First-principles data

According to r2SCAN meta-GGA, Li1 Pt7 [#225] (face: (1 1 1)) has a (111) surface energy (lowest-energy termination) of 1.51 J/m² and a Φ_(111) (most stable termination) of 5.62 eV.